Al3Nb (#139), vacancy-assisted Mn migration, Al-site species + V_Al pair, chemical-potential range cut off by elemental precipitation or spontaneous vacancies, stability against other compounds not imposed by RPBE on r2SCAN geometries (remark: the same calculation in r2SCAN missed its lab check; diffusion in real samples may be far faster) → E_a for diffusion, equilibrium c_v, Nb-rich 2.72 eV, E_a for diffusion, equilibrium c_v, Al-rich 3.28 eV